DFT results

Crystal & Case & Method & Theoretical HOMO-LUMO gap [eV] \\
\hline
LiNbO3-type LiUO₃ & sodium incorporated on the lithium sublattice, 1 in every 8 substituted & PBEsol+U & 3.062 \\